Computed values

At the DFT (PBEsol) level, HfTi2SiC4 (P3m1) shows a Debye temperature from elastic wave velocities of 450.9 K. At the PET-OMat-S (machine-learned potential) level, Sb4CuNiC2S4 (Cm) shows a Debye temperature from elastic wave velocities of 232.4 K. According to DFT (PBEsol), Pt6NiZn2 (Fmmm) has a Debye temperature from elastic wave velocities of 298.6 K. According to DFT (PBEsol), Mg2CdHgTe4 (P3m1) has a Debye temperature from elastic wave velocities of 157.1 K. At the DFT (PBEsol) level, CaIrB (C2/m) shows a Debye temperature from elastic wave velocities of 231.2 K. According to DFT (PBEsol), In3GaAs4 (Amm2) has a Debye temperature from elastic wave velocities of 198.4 K. At the DFT (PBEsol) level, Ba2AgCu (R3m) shows a Debye temperature from elastic wave velocities of 127.7 K. According to DFT (PBEsol), MgLaPd2 (R-3m) has a Debye temperature from elastic wave velocities of 242.6 K. At the DFT (PBEsol) level, Ba2PI (R-3m) shows a Debye temperature from elastic wave velocities of 178.2 K. At the EAM (force field) level, Fe2Co4PdPt5 (Cm) shows a Debye temperature from elastic wave velocities of 288.2 K. At the DFT (PBEsol) level, YSi (P21/m) shows a Debye temperature from elastic wave velocities of 463.2 K. At the SevenNet-l3i5 (machine-learned potential) level, Nb2TiVS5O3 (Cm) shows a Debye temperature from elastic wave velocities of 302.2 K. According to MACE-MPA-0 (machine-learned potential), Y2PdPtAs2 (Pmc21) has a Debye temperature from elastic wave velocities of 261.1 K. At the PET-MAD-S 1.6 (machine-learned potential) level, W2B2C (Imm2) shows a Debye temperature from elastic wave velocities of 446.8 K. At the DFT (PBEsol) level, V5Sn (Cmmm) shows a Debye temperature from elastic wave velocities of 440.2 K. At the DFT (PBEsol) level, LaY2AlO6 (R3) shows a Debye temperature from elastic wave velocities of 490.3 K. According to PET-OMat-S (machine-learned potential), Fe6InGaB (P-6) has a Debye temperature from elastic wave velocities of 372.8 K. According to DFT (PBEsol), WPd3 (Pmmn) has a Debye temperature from elastic wave velocities of 355.8 K. At the DFT (PBEsol) level, Sc2Ni2Zn (Immm) shows a Debye temperature from elastic wave velocities of 371.3 K. According to DFT (PBEsol), Pb4SnTe5 (I4/mmm) has a Debye temperature from elastic wave velocities of 192.4 K. According to SevenNet-0 (machine-learned potential), Ba2Pb4HfO8 (I4/mmm) has a Debye temperature from elastic wave velocities of 255.0 K. At the DFT (r2SCAN) level, Sr2Cu2BiSb (C2/m) shows a Debye temperature from elastic wave velocities of 253.4 K. According to DFT (PBEsol), RbNbI2Cl4 (P-1) has a Debye temperature from elastic wave velocities of 103.6 K. At the PBEsol+D3 level, CsRbInBr5 (Pmmm) shows a Debye temperature from elastic wave velocities of 124.4 K.